Simulation summary

When the barium vanadium oxide Ba₂VO₄ [I4/mmm] is calculated with r2SCAN+U, the largest spin moment within a sphere is 0.78 μB.
We ran r2SCAN on the Cr-Fe-Ir compound CrFe₄Ir [F4̄3m] and found that its nearest neighbours (Fe–Fe) is 2.37 Å, its nearest neighbours (Fe–Ir) is 2.78 Å and its nearest neighbours (Cr–Fe) is 2.79 Å.
When C4H6NiO6 [P21/c] is calculated with r2SCAN+U+rVV10, the mean Bader basin volume (Ni) is 8.8 Å³, the mean Bader basin volume (H) is 4.2 Å³, the mean Bader basin volume (C) is 6.3 Å³ and the mean Bader basin volume (O) is 14.4 Å³.
We ran r2SCAN on the 99Ru Mössbauer spectrum of Ca2LaRuC4 [C2/m] and found that its isomer shift against Ru metal (Ru) is 0.01 mm/s, its quadrupole coupling (Ru) is -1.77 mm/s, its field gradient Vzz (Ru) is -22.8 ×10²¹ V/m² and its field gradient's asymmetry (Ru) is 0.11.